{"formula": "SiMe3(OH) adsorbed on bare Si(100), with buckled dimers (p(2×2))", "case": "coverage 0.85 per nm², reacted: split into SiC3H9 (on Si) and OH (on Si), 1 Si-O bond opened", "xc": "RPBE-D3//r2SCAN+rVV10", "remark": "the same calculation in r2SCAN+rVV10 missed its lab check; other products may be lower", "reactive adsorption energy relative to the gas-phase molecule (negative = exothermic) [eV]": -1.97}
{"formula": "hexafluorobutadiene adsorbed on α-cristobalite SiO2(101) with 4.9 Si-CH3 per nm²", "case": "coverage 0.61 per nm², reacted: C5H3F6 (with CH3 from the surface, on Si)", "xc": "HSE06-D3//r2SCAN+rVV10", "remark": "not checked against measurements; other products may be lower", "reactive adsorption energy relative to the gas-phase molecule (negative = exothermic) [eV]": -0.86}